Calculated properties

[r2SCAN meta-GGA] TiYSi (P4/nmm) (remark: doubtful: the cells may be in different spin or electronic states, so their differences needn't come from the stated change; without LO-TO splitting): highest-frequency Γ mode without LO–TO splitting = 318 cm^-1
[LDA (VWN)] rock-salt SnAs (Fm-3m), +1.2% shear strain between [110] and [001]: computed band-gap energy = 0.00 eV
[mBJ+SOC] In4GaScN6 (Cm): computed minimum vertical band gap = 1.933 eV
[DFT-LDA] rock-salt HfC, under +3.38% shear between [001] and [110]: average nearest-neighbour interatomic distance = 2.289 angstrom, shortest Hf–X distance (X in the first shell) = 2.289 angstrom, d_max from Hf to its first coordination shell = 2.290 angstrom
[PET-OMat-S (machine-learned potential)] AlV6Sb (Pm-3), (111)-plane biaxial strain: +1.5%: strain energy per atom = 2.282 meV per atom, average in-plane stress (σxx + σyy)/2 (tensile > 0) = 1.941 GPa
[DFT (PBE)] Al3InO6 (Cm): hole eff. mass (directional harmonic avg.) = 5.615 m0
[DFT (PBEsol)] Mn2OSe (R-3m): unit-cell edge length a = 3.298 angstrom, length of lattice vector c = 16.84 angstrom, density = 6.432 g/cc, average nearest-neighbour interatomic distance = 2.286 angstrom
[DFT (PBE)] Al5Cu2Ni3 (P4/mmm), uniaxially strained by -3% along [110] (remark: doubtful): strain energy per atom = 6.225 meV per atom
[DFT (PBEsol)] Pb2ZrSnO6 (Cm): mean atomic volume = 14.1 Å³ per atom
[DFT (PBEsol)] CrS2 (Pnnm): computed band-gap energy = 0.00 eV
[r2SCAN meta-GGA] FeVP (F-43m): hole eff. mass (directional harmonic avg.) = 0.969 m0
[DFT (PBEsol)] Sn2GeSi (Pmm2), +1.5% equibiaxial strain in (001), other strain components zero: DOS near EF (about ±0.2 eV) = 0.071 states/eV per atom, strain energy per atom = 4.389 meV per atom, average in-plane stress (σxx + σyy)/2 (tensile > 0) = 1.793 GPa
[DFT (PBE)] ZnMg4S5 (C2/m): bulk modulus = 77 GPa
[DFT (PBE)] L12 Fe3Pd, spin-unpolarized: DOS near EF (about ±0.4 eV) = 2.004 states/eV per atom
[DFT (PBE)] CaMgO2 (R-3m), (11-20)-plane biaxial strain: -2%: mean atomic volume = 11.6 Å³ per atom
[mBJ] SnZr2Mg4SiN8 (P1) (remark: doubtful): hole eff. mass (directional harmonic avg.) = 2.734 m0
[r²SCAN+D4] Mg4Zn3O7 (R-3m): computed band-gap energy = 2.69 eV
[DFT-LDA] TaNb3As2Bi2 (Pmm2), uniaxially strained by +1.5% along [001]: computed band-gap energy = 0.00 eV
[HSE06@PBE] SnHfO4 (I41/a): computed band-gap energy = 4.83 eV
[BLYP] PbRu2ZrO6 (P4/mmm): spin polarization near EF = -45.06 %, largest single-site spin moment (m_max) = 0.464 μB
[DFT (PBE)] Sb4Se3Te3, 2D sheet: conduction band minimum below the vacuum level = 4.82 eV
[CHGNet 0.3.0 (machine-learned potential)] Fe2BiTiO6 (R3): lowest zone-center optical phonon frequency (negative if imaginary) = 86.24 cm^-1
[rev-vdW-DF2] GeO (Cmc21): hole eff. mass (directional harmonic avg.) = 1.160 m0
[DFT (PBE)] Si2SSe3 (C2): heat of formation = -0.47 eV atom⁻¹
[DFT (PBEsol)] AlGaInN3 (P3m1), uniaxially strained by +3.6% along [0001]: strain energy per atom = 14.31 meV per atom, uniaxial stress (tension positive) = 10.57 GPa
[DFT (PBEsol)] Sn3N2P2 (P21/m): heat of formation = 0.27 eV atom⁻¹
[GFN1-xTB (tight binding)] SnGe (I-4m2), (110)-plane biaxial strain: +0.5%: strain energy per atom = 0.632 meV per atom, average in-plane stress (σxx + σyy)/2 (tensile > 0) = 0.919 GPa
[CHGNet 0.3.0 (machine-learned potential)] ZrBaCs2S4 (P-3m1): mean atomic volume = 31.3 Å³ per atom
[DFT (PBEsol)] Y2Sc2InN5 (R3m): unit-cell edge length a = 3.314 angstrom, length of lattice vector c = 40.02 angstrom, density = 5.921 g/cc, average nearest-neighbour interatomic distance = 2.314 angstrom
[r2SCAN meta-GGA] EuBi3 (P4/mmm), +0.75% biaxial strain in the (001) plane: DOS near EF (about ±0.4 eV) = 0.858 states/eV per atom, largest single-site spin moment (m_max) = 6.893 μB
[AM05] SnGeO4 (Cmmm), +2% biaxial strain in the (001) plane: computed minimum vertical band gap = 0.838 eV
[DFT-LDA] Zn4TeO7 (F-43m): heat of formation = -1.53 eV atom⁻¹